{"formula": "HF2⁻-mediated Si–O bond scission in the SiO2 model cluster Si(OSiH3)2(OH)-OSiH3 in water", "case": "1 M etchant, 3 more waters treated explicitly, associative channel", "xc": "DLPNO-CCSD(T)/CBS//B3LYP-D4 plus ωB97M-V/SMD solvation", "remark": "this method missed its lab check; the change with temperature is unreliable", "common logarithm of the transition-state theory (TST) rate per bond per second in 1 molar etchant at 80 °C": 2.5}
{"formula": "amorphous mixed oxide of indium, gallium and zinc in the atomic proportions 1:3:6", "case": "Zn atom (bonded to 5 O; 2.38 Å from the defect) at an O vacancy holding two H (charge +2; as one H on metal and a hydroxyl; the missing O was bonded to 1 In, 1 Ga and 2 Zn; nearest metals Ga at 1.9 Å, Zn at 2.0 Å, Zn at 2.2 Å, In at 3.1 Å and Ga at 3.5 Å)", "xc": "HSE06 on r²SCAN geometries", "remark": "such values missed their lab check; a learned potential made the glass", "⁶⁷Zn NQCC (C_Q) [MHz]": -18.9}
{"formula": "diamond cubic Si", "sg": "Fd-3m", "case": "Sb on Si's site next to interstitial N, charge +1, spin 1/2, about Cs symmetry, nucleus: Si with 3 Si at 2.34 to 2.36 Å and 1 Sb at 2.66 Å, 5.89 Å from the atom with the most spin", "xc": "r²SCAN on HSE06 geometries", "remark": "sensitive to the k-mesh; the isotropic part lacks core polarization", "Fermi-contact hyperfine coupling a for silicon-29 [MHz]": -86.1, "b(²⁹Si) (A∥ = a + 2b) [MHz]": -13.3}
{"formula": "P21/m AuAl(010) under a thin melt-quenched TiN layer", "case": "layer of 44 atoms per nm², mean of 2 samples, 160 Å² surface cell, cell with β = 92°", "xc": "r²SCAN", "remark": "not checked against measurements; a learned potential made the layer; so thin a layer can crystallize, which makes the result depend on the cell; a wider cell would probably scatter more", "k∥-conserving fraction of electron reflection": 0.44, "fraction of electron reflection that is interband": 0.52}
{"formula": "gas-phase reaction ReCp(CO)2(PMe3) → ReCp(CO)(PMe3) + CO", "xc": "PBE0-D3(BJ)", "remark": "not checked against measurements; a ground state's spin is unsure", "DH_298 (bond dissociation enthalpy) [kJ mol⁻¹]": 328.8, "ΔS_rxn at 298 K and 1 bar [J/(mol K)]": 166}
{"formula": "hydrogen interstitial defect in amorphous In-Ga-Zn oxide of metal composition In:Ga:Zn = 1:3:2", "case": "168-atom cell, configuration 5, Fermi energy at the conduction band edge, ½H2 reference", "xc": "HSE06 (relaxed in HSE06)", "remark": "a learned potential made the glass; not checked against measurements", "min. E_f over sites (charge state +1) [eV]": -0.79, "lowest formation energy over sites at charge -1, considering only hydride configurations at -1 [eV]": 0.59}
{"formula": "amorphous SiO2 with 4.1 OH per nm²", "case": "band of the O-H stretch of OH bonded to Si (2 modes per cell) at the reacting site before the step O-H* + Hf(NEtMe)4 → O-Hf(NEtMe)3* + HNEtMe, 1.5 nm² cell", "xc": "rev-vdW-DF2", "remark": "such values missed their lab check in r2SCAN+rVV10; one small patch, and a learned potential made the glass", "intensity-weighted ⟨ν̃_harm⟩ [cm-1]": 3716}
{"formula": "3C-SiC", "sg": "F-43m, #216", "case": "cadmium on the carbon site (CdC), net charge +4 per defect, number density 1 x 10^20/cm^3, scattering by free charge carriers excluded", "xc": "PBEsol (partly with r²SCAN force constants) + T-matrix and Boltzmann transport", "remark": "the same calculation in r2SCAN missed its lab check on dopants that give free carriers; from a small supercell, whose images affect the defect strongly", "mean phonon-defect scattering rate at 2 THz (mass perturbation only) [ns⁻¹]": 1.3, "mean phonon-defect scattering rate at 3 THz (mass perturbation only) [ns⁻¹]": 11, "mean phonon-defect scattering rate at 4 THz (mass perturbation only) [ns⁻¹]": 89, "mean phonon-defect scattering rate at 6 THz (mass perturbation only) [ns⁻¹]": 240, "mean phonon-defect scattering rate at 8 THz (mass perturbation only) [ns⁻¹]": 77, "mean phonon-defect scattering rate at 12 THz (mass perturbation only) [ns⁻¹]": 85}
{"formula": "β-Si3N4(0001) with 6.0 NH2/nm² and 6.0 NH/nm²", "case": "band of the bend of NH bonded to two Si (mixed with the wag of NH2 bonded to Si; torsion of NH2 bonded to Si; the 3rd highest in wavenumber of 3 such; one mode per cell) at the reacting site after the step Mo(CO)6 → Mo(CO)5* + CO, A_cell = 1.5 nm²", "xc": "rev-vdW-DF2", "remark": "such values missed their lab check in r2SCAN+rVV10; the product may have lower forms", "ω_harm [cm-1]": 702}
{"formula": "cluster of 4 W atoms on TiN(111) where the next N layer is replaced in full by NH", "case": "lowest-energy structure found, unreacted with the surface", "xc": "RPBE", "remark": "the same calculation in r2SCAN+rVV10 missed its lab check; a larger cell may hold a lower, longer shape; rests on an intact structure that is metastable against reacting with the surface; an idealized termination", "binding energy per atom relative to isolated adatoms (positive = bound) [eV]": 1.12, "single-atom removal energy, referenced to an isolated adatom on the surface [eV]": 2.35, "E/atom above the bulk metal [eV]": 2.80, "average energy per atom needed to remove all atoms of the cluster from the surface to vacuum as free atoms [eV]": 4.86, "splitting energy into 2-atom + 2-atom adsorbed clusters [eV]": 2.89}
{"formula": "amorphous InGaZnO4", "case": "O atom (bonded to 4 Zn at 1.89 to 2.00 Å), defect-free, quenched sample 1", "xc": "r²SCAN", "remark": "such values missed their lab check; a learned potential made the glass", "¹⁷O quadrupolar coupling constant C_Q [MHz]": -2.39, "quadrupolar asymmetry parameter ηQ": 0.19}
{"formula": "W at the Σ11 (113)[1-10] symmetric tilt grain boundary of fcc Rh", "case": "1 solute atom per 0.84 nm²", "xc": "r²SCAN", "remark": "not checked against measurements", "ΔE_seg,FS from substitutional bulk Rh, minimum-energy site on either fracture surface, negative if bound [eV]": -0.08}
{"formula": "amorphous HfO2 with 6.7×10¹⁴ OH/cm²", "case": "H2 adsorbed on a full inhibitor layer of acetic acid (bound by AcOH + OH* → C2H3O2* + H2O; 6.7 per nm²), slab cell with a surface area of 1.19 nm²", "xc": "transition-state theory on ωB97M-V//r²SCAN+rVV10", "remark": "r2SCAN+rVV10 missed its lab check on layers' densities and losses; one patch of a glass that a learned potential made", "activation energy of non-dissociative desorption at 250 °C (Arrhenius) [eV]": 0.02, "log10 of the molecular desorption rate constant in s⁻¹ at 150 °C": 12.3, "log10 of the molecular desorption rate constant in s⁻¹ at 250 °C": 12.3, "log10 of the molecular desorption rate constant in s⁻¹ at 350 °C": 12.3, "log10 of the molecular desorption rate constant in s⁻¹ at 450 °C": 12.3}
{"formula": "Pd3Ca2Ge", "sg": "R-3m, #166", "case": "after r2SCAN structural relaxation", "xc": "r²SCAN + Boltzmann transport with a constant mean free path", "remark": "not checked against measurements", "transverse ordinary magnetoresistance Δρ/ρ0 (three-axis mean, B × mean free path = 100 T·nm) [%]": 2.3, "transverse ordinary magnetoresistance Δρ/ρ0 (three-axis mean, B × mean free path = 1000 T·nm) [%]": 62, "longitudinal Lorentz-force magnetoresistance Δρ/ρ0 (three-axis mean, B × mean free path = 100 T nm) [%]": 1.2, "longitudinal Lorentz-force magnetoresistance Δρ/ρ0 (three-axis mean, B × mean free path = 1000 T nm) [%]": 27}
{"formula": "cubic Cu5Lu", "case": "after r2SCAN structural relaxation", "xc": "HSE06 + Boltzmann transport with a constant mean free path", "remark": "not checked against measurements", "transverse ordinary magnetoresistance Δρ/ρ0 (three-axis mean, B × mean free path = 100 T·nm) [%]": 3.5, "transverse ordinary magnetoresistance Δρ/ρ0 (three-axis mean, B × mean free path = 1000 T·nm) [%]": 64, "longitudinal Lorentz-force magnetoresistance Δρ/ρ0 (three-axis mean, B × mean free path = 100 T nm) [%]": 1.6, "longitudinal Lorentz-force magnetoresistance Δρ/ρ0 (three-axis mean, B × mean free path = 1000 T nm) [%]": 29}
{"formula": "reaction ScCl* + H* → Sc* + HCl* on Sc/Si-terminated ScSi(010) (axes c < a < b)", "xc": "RPBE//rev-vdW-DF2", "remark": "the program warned about an electronic state; freeing the products takes more than this barrier; probably too high; only an estimate, as no saddle converged; a reactant or product has no intact minimum", "Ea relative to separately adsorbed reactants [eV]": 2.93}
{"formula": "formation of RhH(NH2)Cl(CO) from RhCl(CO) and NH3 by gas-phase oxidative addition", "xc": "ωB97M-V//ωB97X-D3(BJ)", "remark": "this method missed its lab check on transition metals' reaction enthalpies", "ΔH_rxn at 298 K [kJ mol⁻¹]": -7.6, "Gibbs free energy of reaction at 100 °C and 1 bar [kJ mol⁻¹]": 44.8, "Gibbs free energy of reaction at 200 °C and 1 bar [kJ mol⁻¹]": 58.4, "Gibbs free energy of reaction at 300 °C and 1 bar [kJ mol⁻¹]": 71.9, "Gibbs free energy of reaction at 400 °C and 1 bar [kJ mol⁻¹]": 85.1}
{"formula": "the gas-phase dissociative electron attachment e⁻ + Mo(iPr)Cl5 → MoCl5 + iPr⁻", "xc": "PBE0-D3(BJ)//ωB97X-D3(BJ)", "remark": "not checked against measurements", "thermodynamic threshold energy at 0 K [eV]": 0.83}
{"formula": "clean Mo(110)", "case": "ordered monolayer of the phosphonic acid C18H39O3P (R-PO(OH)2 → RPO3H* + ½ H2, R = octadecyl), 4.09 molecules/nm², 2 per cell", "xc": "BEEF-vdW on rev-vdW-DF2 geometries", "remark": "not checked against measurements", "average reaction energy per adsorbate (uncoated surface and gas as reference, negative = favourable) [eV]": -3.27, "work function of the bare surface [eV]": 4.80}
{"formula": "amorphous mixed oxide of indium, gallium and zinc in the atomic proportions 3:1:1", "case": "O atom (of a hydroxyl; neighbours Zn at 2.07 Å (which has 5 O), Zn at 2.24 Å (4 O), In at 2.27 Å (6 O); H at 0.982 Å; 0.98 Å from the defect) at interstitial H (charge -1; as a hydroxyl; nearest metals Zn at 2.3 Å, Zn at 2.4 Å, Ga at 2.5 Å, Ga at 2.6 Å and In at 2.6 Å)", "xc": "r²SCAN", "remark": "not checked against measurements; a learned potential made the glass; it may ionize in a larger cell; metals trap two of the electrons, and in HSE06 such forms are almost never as stable as charge +1; without the cell's charged background, about 0.2 eV higher per unit of positive charge; with the core hole its sign may differ", "O 1s binding energy shift in the initial-state approximation, relative to the O mean in the pristine film [eV]": 0.82, "defect-induced initial-state shift in the O 1s binding energy of the same atom [eV]": 1.11}
{"formula": "the reaction WO(OH)* → WO* + OH* on W(110)", "xc": "RPBE//rev-vdW-DF2", "barrier height from the adsorbed reactant to the transition state [eV]": 1.10}
{"formula": "amorphous mixed oxide of indium, gallium and zinc in the atomic proportions 2:2:1", "case": "O atom (neighbours Ga at 1.83 Å (which has 4 O), Ga at 1.87 Å (4 O), In at 2.32 Å (6 O)), quenched structure 1, no defects, broadening of 1 eV, energy axis shifted so the ZnO peak matches experiment", "xc": "r²SCAN with a full core hole", "remark": "not checked against measurements; a learned potential made the glass", "cross section at the 1st of 3 maxima in the O K-edge NEXAFS spectrum [Mb]": 0.94, "σ_abs at O K-edge peak 2 of 3 [Mb]": 1.04, "O K-edge XANES peak cross-section (peak 3 of 3) [Mb]": 0.40}
{"formula": "calcium- and silicon-codoped wurtzite AlN, with 16.7% and 16.7% of cation sites occupied, respectively", "case": "(0001) film, εxx = εyy = +3%, single SQS cell (Al32Ca8Si8N48)", "xc": "r²SCAN", "remark": "the same calculation in r2SCAN+rVV10 missed its lab check", "ion-clamped dielectric constant perpendicular to c": 4.56, "out-of-plane optical dielectric constant (parallel to c)": 4.60}
{"formula": "hydroxylated α-Al2O3(0001), with 15.3 bridging OH per nm²", "case": "reaction O-H* + O-SiH2I* → (O)2SiH2* + HI (later ligand exchange; following O-H* + SiH2I2 → O-SiH2I* + HI; the grafted Si is bonded to one O of the surface), 1.37 nm² cell", "xc": "rev-vdW-DF2//r²SCAN+rVV10", "remark": "r2SCAN+rVV10 missed its lab check on barriers; a lower path may exist; other bonds change too; the products lie above the transition state; the saddle covers only part of the step", "energetic span of the reaction path, desorption included (largest rise from any state to a later one) [eV]": 0.91}
{"formula": "Ta(NMe2)5 adsorbed on Ge(100)-(2×1), with one Cl on each dimer atom", "case": "coverage 0.78 per nm², intact", "xc": "r²SCAN+rVV10", "remark": "the gap nearly closes, so it's sensitive to the cell and method", "Bader charge on the adsorbate (net, positive for electron loss) [e]": 0.16, "vacuum level shift upon adsorption [eV]": -0.75}
{"formula": "gaseous HfCl3(OH)⁻", "case": "doublet, anion of: trichloro(hydroxo)hafnium", "xc": "ωB97X-D3(BJ)", "center-to-ligand d_min(Hf–Cl) [Å]": 2.430, "maximum Hf–Cl distance (central atom to ligand) [Å]": 2.452, "Hf–O separation [Å]": 1.979, "smallest angle subtended at hafnium by two bonded chlorine atoms [deg]": 93, "largest chlorine–hafnium–chlorine bond angle [deg]": 151, "smallest Cl–Hf–O bond angle [deg]": 93}
{"formula": "the gas-phase dissociative electron attachment e⁻ + IrH2 → IrH + H⁻", "xc": "PBE0-D3(BJ)//ωB97X-D3(BJ)", "remark": "not checked against measurements", "thermodynamic threshold energy at 0 K [eV]": 2.40}
{"formula": "gaseous GaCl2(NEt2)", "case": "name: dichloro(diethylamido)gallium", "xc": "PBE0-D3(BJ)//ωB97X-D3(BJ)", "first vertical ionization energy [eV]": 8.42}
{"formula": "amorphous mixed oxide of indium, gallium and zinc in the atomic proportions 1:1:4", "case": "In atom (bonded to 5 O; to 6 O without the defect; 2.55 Å from the defect) at an O vacancy (charge +2; the missing O was bonded to 1 In and 3 Zn; nearest metals Zn at 2.4 Å, Zn at 2.4 Å, Zn at 2.4 Å, In at 2.6 Å and Zn at 3.1 Å)", "xc": "r²SCAN", "remark": "such values missed their lab check, which had only other elements; a learned potential made the glass; includes a lasting rearrangement of the glass; the sign means little, as η is near 1", "quadrupole coupling constant C_Q of ¹¹⁵In [MHz]": 150, "quadrupolar asymmetry parameter ηQ": 0.90}
{"formula": "the gas-phase dissociation SnH3(vinyl)⁻ → SnH3⁻ + C2H3", "xc": "ωB97M-V//ωB97X-D3(BJ)", "remark": "not checked against measurements; the ion is at best metastable", "dissociation energy (T = 0 K) [eV]": 0.85}
{"formula": "clean Co(0001)", "case": "S atom (bonded to H and C, and to 2 Co of the surface) of intact adsorbed MeSH, surface concentration Γ = 1.19 nm⁻²", "xc": "r²SCAN ΔSCF on r²SCAN+rVV10 geometries", "remark": "not checked against measurements; at best metastable, as a reacted form is lower", "core-level S 2p3/2 binding-energy shift (relative to S bonded to H and C in gaseous MeSH, after adding the adsorbate-free surface's work function) [eV]": -0.47, "initial-state part of the S 2p3/2 shift (relative to S bonded to H and C in gaseous MeSH, after adding the adsorbate-free surface's work function) [eV]": 3.02, "final-state (screening) part of the S 2p3/2 shift (relative to S bonded to H and C in gaseous MeSH, after adding the adsorbate-free surface's work function) [eV]": -3.49}
{"formula": "ZrSi2", "sg": "Cmcm, #63", "case": "Zr randomly substituted for Si, c = 5.9/100 per lattice site, or 9% relative to Si sites only", "xc": "GGA-PBEsol", "remark": "the lattice partly rebuilt itself on relaxing", "density of states at the Fermi level [states/(eV atom)]": 0.33}